Simulation summary

Crystal & Symmetry & Method & Remark & Formation enthalpy [eV per atom] & measured \\
\hline
orthorhombic Cl$_{4}$SSe$_{3}$Y$_{4}$ & Fmm2, No. 42 & LDA & doubtful: it includes the strain energy of another functional's geometry & -2.2 & - \\
tetragonal NiTi$_{2}$ & I4/mmm, No. 139 & GGA-PBEsol & - & -0.3 & NiTi2 (Fd-3m): formation enthalpy = -20 kcal/mol, or -0.289 eV/atom (298 K) \\
hexagonal GeHf$_{2}$N & P6$_{3}$/mmc, No. 194 & HSE & - & -1.1 & - \\
orthorhombic ordered Lu$_{2}$Se$_{1.5}$S$_{1.5}$ & Pmc2$_{1}$, No. 26 & LAK & doubtful: it includes the strain energy of another functional's geometry & -2.0 & - \\
orthorhombic ordered Ba$_{0.75}$Sr$_{0.25}$O & Cmmm, No. 65 & GGA-PBEsol & - & -2.7 & - \\
Zr3Ge & Pm-3m & r²SCAN+rVV10 & - & -0.4 & - \\
cubic GeV$_{7}$ & Pm$\bar{3}$, No. 200 & OFR2 & - & -0.2 & - \\
tetragonal ordered In$_{0.8}$Al$_{0.2}$N & I$\bar{4}$m2, No. 119 & r²SCAN+D3(BJ)-ATM+SOC & - & -0.4 & - \\
Sc2TaNbGe2 & P-4m2 & PET-MAD-S 1.6 (machine-learned potential) & - & -0.7 & - \\
monoclinic B$_{3}$GaInN$_{5}$ & Cm, No. 8 & MACE-MPA-0 (machine-learned potential) & - & -0.4 & - \\
Zn2Hg2SSe3 & P3m1 & r²SCAN+D3(BJ) & - & -0.5 & - \\
orthorhombic Hf$_{2}$PbS$_{6}$Sr & Imm2, No. 44 & LDA & doubtful: it includes the strain energy of another functional's geometry & -1.6 & - \\
trigonal I$_{3}$K$_{2}$Rb & P$\bar{3}$m1, No. 164 & SevenNet-l3i5+D3(BJ) (machine-learned potential) & - & -1.8 & - \\
trigonal AlAs$_{3}$Bi$_{3}$In$_{5}$ & P3m1, No. 156 & vdW-DF3-opt2 & - & 0.0 & - \\
monoclinic AsIS & P2$_{1}$/m, No. 11 & PBEsol+D3(BJ) & - & -0.4 & - \\
orthorhombic AuF$_{4}$Rb & Immm, No. 71 & GGA-PBEsol & - & -1.8 & - \\